Simulation summary

[r2SCAN] tetragonal CaPd2InGa (P4/nmm, no. 129): bare intraband plasma frequency ħω_p = 5.31 eV, minimum unscreened ħω_p over polarizations = 4.83 eV, lowest plasmon energy = 11.54 eV, plasmonic quality factor −ε_1/ε_2 at 633 nm = 1.3, solar absorptance at zero transmittance = 27 %, fraction of daylight transmitted by a 10-nm-thick film = 42 %
[r²SCAN+rVV10] rhombohedral Ta2PTe2 (R-3m, no. 166): density of states at the Fermi level with spin-orbit coupling = 0.45 per eV per atom
[r²SCAN+rVV10] orthorhombic ordered PbSe0.25S0.75 (Cmmm, no. 65): energy above the ground-state hull = 5 meV per atom, E_coh = 3.71 eV atom⁻¹, volumetric mass density = 7.75 g/cc, ΔE_f with SOC = -0.549 eV atom⁻¹
[r²SCAN+rVV10] C15H13N3OS2 (P-1): m_e* (DOS) = 3.8 m₀, effective density of states in the conduction band at 300 K = 1.9e+20 per cm³, energy separation to the next conduction band = 0.12 eV, hole eff. mass = 7.3 m₀, hole density-of-states effective mass = 7.7 m₀, N_v at 300 K = 5.4e+20 per cm³
[r²SCAN+U] cubic K2ZnNiF6 (Fm-3m, no. 225): electron band mass = 2.80 m₀
[HSE06] Sr3RhN3 (P63/m): theoretical E_g (direct) = 0.09 eV
[r²SCAN+rVV10] triclinic GaSe2 (P-1, no. 2): elastic constant C24 = -0.3 GPa, elastic constant C25 = 0.0 GPa, elastic constant C26 = 3.6 GPa, elastic constant C34 = -7.2 GPa, elastic constant C35 = 8.4 GPa, elastic constant C36 = -3.1 GPa
[r2SCAN] monoclinic SrCu2 (C2/m, no. 12): ratio of absorption cross-section to particle volume for a small sphere suspended in water at wavelengths of 400 to 700 nm = 28 μm²/μm³, ratio of absorption cross-section to particle volume for a small sphere suspended in water at wavelengths of 700 to 1350 nm = 5.3 μm²/μm³
[r2SCAN] B (Pnnm): energy above the ground-state hull = 29 meV per atom, E_coh = 6.16 eV atom⁻¹, volumetric mass density = 2.57 g/cc [measured: density 2.544 g/cm³ (γ-B28); B (phase not stated): cohesive energy 135 kcal/mol (enthalpy of atomization)]
[r2SCAN] Sc2Nb3Si4 (Pnma): average volume of scandium atoms by Bader partitioning = 11.2 Å3, average volume of niobium atoms by Bader partitioning = 15.6 Å3, average volume of silicon atoms by Bader partitioning = 20.5 Å3
[r²SCAN + spin-orbit coupling] orthorhombic CoNi5 (Cmmm, no. 65): Co orbital magnetic moment (spin quantization axis along a) = 0.085 μB, orbital moment μ_L of Co for b-axis magnetisation = 0.088 μB
[r²SCAN+U] YUF6 (Fm-3m): splitting between the top valence band and the next same-spin band = 0.00 eV
[r2SCAN] BaLaMg2 (P4/mmm): ratio of absorption cross-section to particle volume for a small sphere suspended in water at wavelengths of 400 to 700 nm = 26 μm²/μm³, ratio of absorption cross-section to particle volume for a small sphere suspended in water at wavelengths of 700 to 1350 nm = 7.4 μm²/μm³
[r2SCAN] tetragonal CrAgAl2 (P4/mmm, no. 123): orbital-resolved DOS at E_F for Cr 3d (eV⁻¹ per Cr atom) = 0.45, orbital-resolved DOS at E_F for Ag 4d (eV⁻¹ per Ag atom) = 0.037, orbital-resolved DOS at E_F for Al 3p (eV⁻¹ per Al atom) = 0.15
[r2SCAN] monoclinic ordered CuTe0.5Se1.5 (Cc, no. 9): compression modulus = 44 GPa
[r2SCAN] orthorhombic Y2CoP (Amm2, no. 38): average volume of yttrium atoms by Bader partitioning = 16.4 Å3, average volume of cobalt atoms by Bader partitioning = 23.6 Å3, average volume of phosphorus atoms by Bader partitioning = 25.8 Å3
[r2SCAN] tetragonal La2MgNi3As4 (P-4m2, no. 115): nearest-neighbour Ni–As distance = 2.38 Å, nearest-neighbour Mg–As distance = 2.59 Å, nearest-neighbour La–As distance = 3.16 Å
[r²SCAN+rVV10 shifted to the HSE06 gap] monoclinic yttrium thiophosphate (C2/m, no. 12): n_∞ = 2.26, electronic part of the relative permittivity (ε_el) = 5.10, refractive index at a wavelength of 589 nm = 2.37, double refraction at long wavelengths = 0.123, optical birefringence at 589 nm = 0.144, direct-transition absorption onset at α = 1 × 10⁴ cm⁻¹ = 3.04 eV
[r²SCAN+rVV10] monoclinic ordered AgBr1.5Cl0.5 (Pm, no. 6): ħω_p = 2.09 eV, r.m.s. Fermi speed = 3.05 ×10⁵ m/s, product of resistivity and mean free path = 38.3 ×10⁻¹⁶ Ω m², minimum unscreened plasma frequency = 0.16 eV, maximum Drude plasma frequency = 2.88 eV, product of bulk resistivity and mean free path (ρ_0λ) along the optimal axis = 21.8 ×10⁻¹⁶ Ω m²
[r2SCAN] orthorhombic MoFeB2 (Amm2, no. 38): orbital-resolved DOS at E_F for Mo 4d (eV⁻¹ per Mo atom) = 0.64, orbital-resolved DOS at E_F for Fe 3d (eV⁻¹ per Fe atom) = 0.73, orbital-resolved DOS at E_F for B 2p (eV⁻¹ per B atom) = 0.082
[r2SCAN] D024 TiNi3: orbital-resolved DOS at E_F for Ti 3d (eV⁻¹ per Ti atom) = 0.13, orbital-resolved DOS at E_F for Ni 3d (eV⁻¹ per Ni atom) = 0.12
[r2SCAN] tetragonal CrPd6In (P4/mmm, no. 123): compression modulus = 163 GPa
[r²SCAN + spin-orbit coupling] tetragonal RbKUO4 (I4mm, no. 107): spin-orbit split-off energy = 1.53 eV, valence-band spin splitting = 0.00 meV, valence-band spin-splitting coefficient α = 0.06 eV Å, spin-splitting energy ΔE (CB) = 0.00 meV
[r²SCAN+rVV10] rhombohedral K3Sc3CrTe8 (R-3m, no. 166): density of states at the Fermi level = 0.15 per eV per atom